Calculated properties

Crystal	System	Functional	Remark	Result
amorphous In-Ga-Zn oxide (In:Ga:Zn = 2:1:3)	In atom (bonded to 5 O; to 6 O without the defect; 2.32 Å from the defect) at an O vacancy (charge +2; the missing O was bonded to 2 In and 2 Zn; nearest metals Zn at 2.1 Å, In at 2.3 Å, In at 2.3 Å, Zn at 2.4 Å and Zn at 3.5 Å)	r²SCAN	such values missed their lab check, which had only other elements; a learned potential made the glass	¹¹⁵In C_Q 279 MHz; EFG asymmetry parameter η 0.74
amorphous indium zinc oxide with an atomic In:Zn ratio of 5:1	In atom (bonded to 6 O; 3.83 Å from the defect) (the lower in coupling of 2 such) at an O vacancy holding one H (charge +1; as H on metal; the missing O was bonded to 2 In and 1 Zn; nearest metals Zn at 1.9 Å, In at 2.2 Å, In at 2.6 Å, Zn at 2.7 Å and In at 3.3 Å)	r²SCAN	such values missed their lab check, which had only other elements; a learned potential made the glass; includes a lasting rearrangement of the glass; the sign means little, as η is near 1	¹¹⁵In C_Q 119 MHz; EFG asymmetry parameter η 0.94
amorphous indium gallium oxide with an atomic In:Ga ratio of 1:5	In atom (bonded to 5 O; to 6 O without the defect; 2.55 Å from the defect) at an O vacancy holding two H (charge +2; as one H on metal and a hydroxyl; the missing O was bonded to 1 In and 2 Ga; nearest metals Ga at 1.8 Å, Ga at 1.9 Å, In at 2.5 Å, Ga at 3.2 Å and Ga at 3.6 Å)	LAK on r2SCAN geometries	such values missed their lab check, which had only other elements; a learned potential made the glass; the sign means little, as η is near 1	¹¹⁵In C_Q 307 MHz
amorphous form of In2O3	In atom (bonded to 6 O; 3.51 Å from the defect) at an O vacancy holding one H (charge +1; as H on metal; the missing O was bonded to 4 In; nearest metals In at 2.3 Å, In at 2.4 Å, In at 2.5 Å, In at 2.6 Å and In at 3.5 Å)	HSE06 on r2SCAN geometries	such values missed their lab check, which had only other elements; a learned potential made the glass	¹¹⁵In C_Q -175 MHz
amorphous InGaZnO_x (In/Ga/Zn molar ratio 4/1/1)	In atom (bonded to 6 O; to 5 O without the defect; 2.53 Å from the defect) at interstitial H (charge -1; as a hydroxyl; nearest metals In at 2.5 Å, In at 2.7 Å, In at 2.8 Å, In at 3.2 Å and In at 3.3 Å)	LAK on r2SCAN geometries	such values missed their lab check, which had only other elements; a learned potential made the glass; metals trap two of the electrons, and in HSE06 such forms are almost never as stable as charge +1; includes a lasting rearrangement of the glass	¹¹⁵In C_Q -184 MHz
amorphous InGaZnO_x (In/Ga/Zn molar ratio 2/1/2)	In atom (bonded to 5 O; to 4 O without the defect; 3.70 Å from the defect) at an O vacancy (charge 0; the missing O was bonded to 2 In and 1 Zn; nearest metals In at 1.7 Å, In at 1.9 Å, Zn at 2.0 Å, Zn at 2.9 Å and Ga at 3.6 Å)	HSE06 on r2SCAN geometries	such values missed their lab check, which had only other elements; a learned potential made the glass	¹¹⁵In C_Q 243 MHz
amorphous indium gallium oxide with an atomic In:Ga ratio of 2:1	In atom (bonded to 5 O at 2.10 to 2.24 Å), defect-free, quenched sample 8	HSE06 on r2SCAN geometries	such values missed their lab check, which had only other elements; a learned potential made the glass	¹¹⁵In C_Q 286 MHz
amorphous In-Ga-Zn oxide (In:Ga:Zn = 3:2:1)	In atom (bonded to 6 O; 3.97 Å from the defect) at an O vacancy holding one H (charge +1; as H on metal; the missing O was bonded to 2 In, 1 Ga and 1 Zn; nearest metals In at 2.0 Å, In at 2.1 Å, Ga at 2.7 Å, Zn at 2.9 Å and Zn at 3.0 Å)	r²SCAN	such values missed their lab check, which had only other elements; a learned potential made the glass	¹¹⁵In C_Q -182 MHz; EFG asymmetry parameter η 0.28
amorphous InGaZnO_x (In/Ga/Zn molar ratio 5/1/3)	In atom (with a share of the trapped electrons; neighbours O at 2.07, 2.17, 2.21 and 2.23 Å; nearest metal Zn at 3.04 Å; 1.83 Å from the defect) at an O vacancy with one H 3.8 Å away (charge -1; as H on metal; the missing O was bonded to 1 Ga and 2 Zn; the metals nearest to the vacant site are In at 1.6 Å, In at 1.8 Å, Zn at 1.9 Å, Zn at 3.5 Å and In at 3.6 Å)	HSE06 on r2SCAN geometries	such values missed their lab check, which had only other elements; a learned potential made the glass; it may ionize in a larger cell; metals trap two of the electrons, and in HSE06 such forms are almost never as stable as charge +1	¹¹⁵In C_Q -315 MHz; EFG asymmetry parameter η 0.41
amorphous In-Ga oxide (In:Ga = 1:2)	In atom (bonded to 5 O; 2.99 Å from the defect) at interstitial H (charge -1; as a hydroxyl; nearest metals Ga at 2.5 Å, Ga at 2.6 Å, In at 2.8 Å, In at 3.0 Å and In at 3.1 Å)	r²SCAN	such values missed their lab check, which had only other elements; a learned potential made the glass; metals trap two of the electrons, and in HSE06 such forms are almost never as stable as charge +1; includes a lasting rearrangement of the glass	¹¹⁵In C_Q 201 MHz; EFG asymmetry parameter η 0.46
amorphous InGaZnO_x (In/Ga/Zn molar ratio 1/2/1)	In atom (bonded to 5 O; to 6 O without the defect; 2.24 Å from the defect) at an O vacancy holding one H (charge +1; as H on metal; the missing O was bonded to 2 In, 1 Ga and 1 Zn; nearest metals Zn at 2.0 Å, In at 2.2 Å, In at 2.3 Å, Ga at 2.5 Å and In at 3.3 Å)	HSE06 on r2SCAN geometries	such values missed their lab check, which had only other elements; a learned potential made the glass	¹¹⁵In C_Q 289 MHz
amorphous indium gallium oxide with an atomic In:Ga ratio of 1:1	In atom (bonded to 5 O; 3.64 Å from the defect) at an O vacancy (charge +2; the missing O was bonded to 3 In and 1 Ga; nearest metals In at 2.0 Å, In at 2.1 Å, Ga at 2.3 Å, In at 2.5 Å and Ga at 3.3 Å)	LAK on r2SCAN geometries	such values missed their lab check, which had only other elements; a learned potential made the glass	¹¹⁵In C_Q -171 MHz
amorphous InGaZnO_x (In/Ga/Zn molar ratio 1/3/2)	In atom (bonded to 5 O at 2.05 to 2.34 Å), defect-free, quenched sample 6	HSE06 on r2SCAN geometries	such values missed their lab check, which had only other elements; a learned potential made the glass	¹¹⁵In C_Q -258 MHz
amorphous In-Ga-Zn oxide (In:Ga:Zn = 2:3:1)	In atom (bonded to 5 O; to 6 O without the defect; 2.43 Å from the defect) at an O vacancy holding one H (charge +1; as H on metal; the missing O was bonded to 1 In, 1 Ga and 2 Zn; nearest metals Zn at 1.9 Å, Zn at 2.0 Å, Ga at 2.1 Å, In at 2.4 Å and In at 3.3 Å)	LAK on r2SCAN geometries	such values missed their lab check, which had only other elements; a learned potential made the glass	¹¹⁵In C_Q -415 MHz
amorphous InGaZnO_x (In/Ga/Zn molar ratio 1/3/6)	In atom (bonded to 4 O at 2.02 to 2.09 Å), defect-free, quenched sample 7	r²SCAN	such values missed their lab check, which had only other elements; a learned potential made the glass	¹¹⁵In C_Q -132 MHz; EFG asymmetry parameter η 0.62
amorphous In-Zn oxide (In:Zn = 1:3)	In atom (bonded to 6 O at 2.16 to 2.31 Å), defect-free, quenched sample 6	r²SCAN	such values missed their lab check, which had only other elements; a learned potential made the glass	¹¹⁵In C_Q 77 MHz; EFG asymmetry parameter η 0.43